Calculated properties

Task: estimate the DFT (r2SCAN) result for Zr-site Zn in HfZrO4 (hafnium zirconium oxide) (P-1, no. 2) (ordered alloy) (remark: this charge state isn't settled).
Answer: shortest Zn–O bond length, q = +2 1.95 angstrom, Δr(Zn) from the lattice site, q = +2 0.83 angstrom, shortest Zn–O bond length, q = +1 2.00 angstrom and Δr(Zn) from the lattice site, q = +1 0.53 angstrom

Task: estimate the DFT (r2SCAN) result for Y-site Zn in cubic O3Y2 (at the 24d position, 6 × O at ⟨d⟩ = 2.28 Å) (remark: this charge state isn't settled).
Answer: shortest Zn–O bond length, q = +3 1.96 angstrom and Δr(Zn) from the lattice site, q = +3 0.64 angstrom

Q: What does DFT (r2SCAN) give for In-site Zn in bixbyite In2O3 (Ia-3, no. 206) (at the 24d position, 6 × O at ⟨d⟩ = 2.19 Å) (remark: this charge state isn't settled)?
A: The shortest Zn–O bond length, q = +3 is 1.95 angstrom and the Δr(Zn) from the lattice site, q = +3 is 0.44 angstrom.

Task: estimate the DFT (r2SCAN) result for Si-site Zn in alpha-quartz O2Si (P3_221, no. 154).
Answer: shortest Zn–O bond length, q = -1 1.82 angstrom, Δr(Zn) from the lattice site, q = -1 0.13 angstrom, shortest Zn–O bond length, q = -2 1.91 angstrom and Δr(Zn) from the lattice site, q = -2 0.20 angstrom

Q: What does hybrid DFT (HSE06) give for Ga-site Zn in α-Ga2O3?
A: The shortest Zn–O bond length, q = +1 is 1.91 angstrom, the Δr(Zn) from the lattice site, q = +1 is 0.28 angstrom, the shortest Zn–O bond length, q = 0 is 1.96 angstrom and the Δr(Zn) from the lattice site, q = 0 is 0.02 angstrom.